Computed values

- insertion ScBr3(g) + SiF2(g) → Sc(SiBrF2)Br2(g): PBE0-D3(BJ)//ωB97X-D3(BJ) (remark: the same calculation in ωB97M-V missed its lab check on transition metals' reaction enthalpies; a species has a lower isomer; the bond is only partly broken in the product) Δ_rH(298 K) -90.7 kJ/mol